At the r²SCAN with a full core hole level, an O atom (of a hydroxyl; neighbours In at 2.19 Å (which has 6 O), In at 2.20 Å (5 O), In at 2.29 Å (5 O); H at 0.997 Å; 1.0 Å from the defect) at interstitial H (charge +1; as a hydroxyl; nearest metals In at 2.5 Å, In at 2.7 Å, In at 2.7 Å, Zn at 2.7 Å and Ga at 2.7 Å) in amorphous InGaZnO4 (cooled at 3 K/ps) (1 eV broadening, energy scale calibrated to ZnO's measured peak) (remark: such values missed their lab check; a learned potential made the glass) shows an O K-edge absorption onset at a cross section of 0.25 Mb of 533.59 eV, a center of gravity of the O K-edge absorption from 528 to 548 eV of 539.29 eV, a location of the 1st of 2 maxima in the O K-edge absorption cross-section of 536.5 eV and an O K-edge photoabsorption peak location (no. 2 of 2) of 538.9 eV.